Simulation summary

r2SCAN predicts that Sc2Nb3Si3 in Amm2 has a line resistivity at 8 nm linewidth and 300 K (square cross-section, r2SCAN with any spin-orbit coupling correction) of 61.6 μΩ·cm, an electron mean free time in the Drude model at room temperature of 16.9 fs, a phonon-limited resistivity at 77 K from the Ziman formula (r2SCAN, including any spin-orbit correction) of 8.60 μΩ·cm, a r2SCAN plasma frequency of 2.02 eV, a temperature coefficient of the phonon-limited resistivity at room temperature (r2SCAN, with any spin-orbit correction) of 0.383 % per K and a resistivity anisotropy ρ_max/ρ_min (r2SCAN, with any spin-orbit correction) of 3.08. r2SCAN gives SrRh2Ga2 in Fddd, orthorhombic an average volume per atom of 20.4 Å³ per atom.